K2SnSeTe (P21/m), +1.5% uniaxial strain along [010]; PBEsol; calculated smallest direct gap 1.124 eV
Cd₂Hg₂Zn₄SeS₇ (Pm), shear strain of +4.5% between the [010] and [001] directions; HSE06; calculated smallest direct gap 1.718 eV